DFT results

monoclinic Ca2Pb3O8 [C2/m, #12]; r2SCAN; ΔHf -1.71 eV/atom
Cu2Al2Si5Se10 [C2]; r2SCAN+rVV10; ΔHf -0.53 eV/atom
CsAlAs2S5 [P1], Ge on As's site; derived from HSE06, and from the study of a defect (r2SCAN, against HSE06's band edges, with one trapped carrier's self-interaction removed); impurity acceptor level depth, measured from the closest band edge 1.28 eV
monoclinic LiV6Cu7 [C2/m, #12]; HSE06; calculated bandgap 0.00 eV
monoclinic LiHgZn3InS6 [Pm, #6]; r2SCAN; volume 20.4 Å3/atom
rhombohedral SrNi4O8 [R-3m, #166]; r2SCAN+U; ΔHf -1.26 eV/atom
trigonal MnSb10Te7 [P-3m1, #164]; r2SCAN+rVV10; shear modulus μ 25 GPa; E 62 GPa
hexagonal BSe [P-62c, #190]; r2SCAN+rVV10; volume 16.8 Å3/atom
monoclinic Rb2Ge2SiO7 [P2_1, #4]; r2SCAN+rVV10; bulk modulus 66 GPa
monoclinic Bi2S [P2/m, #10]; r2SCAN+rVV10; total magnetic moment per atom 0.00 μ_B/atom
orthorhombic SrRhSn4 [Cmcm, #63]; r2SCAN; volume 25.0 Å3/atom
monoclinic ZnBe2Te3 [Cc, #9], neutral tellurium vacancy (V_Te), tellurium-rich environment; HSE06; defect formation energy 3.55 eV
(102)-oriented chalcopyrite AgInTe2 surface; r2SCAN; E_surf 0.31 J/m2
MoPt8 [I4/mmm]; r2SCAN; total magnetic moment per atom 0.00 μ_B/atom
tetragonal Nb2MoO3 [P4/mmm, #123]; PBEsol; shear modulus μ 137 GPa; E 354 GPa
cubic Ba2CaMoO6 [Fm-3m, #225]; the study of doping limits (r2SCAN, against HSE06's band edges); n-type doping limit below the CBM -0.85 eV